Computed values

RPBE//rev-vdW-DF2 gives Cu(P(CH3)3)(acac) adsorbed on Al-terminated θ-CuAl2(001) precovered with 21.9 Cu per nm² (1.83 nm² cell, acac: acetylacetonate) (remark: the same calculation in rev-vdW-DF2 missed its lab check on clean surfaces; the surface itself rearranges; a bond is so stretched that an adsorbate may be little more than its pieces; the layer rearranges into a lower form than its reference; an adsorbed state may be short-lived; it may split as it lands; the layer is metastable; the clean surface was searched harder than the layer) a shift in adsorption energy vs. the clean surface (positive if weaker) of 1.23 eV. r2SCAN on HSE06 geometries gives Ti on Hf's site next to Zr on Hf's site in HfO2 (Pca21) (charge -1, spin 1/2, about C1 symmetry, nucleus: Zr with 7 O at 2.04 to 2.30 Å, part of the defect, 3.73 Å from the atom with the most spin) (remark: not checked against measurements; the electron may be partly the host's own) a quadrupolar coupling constant of ⁹¹Zr of -21.6 MHz.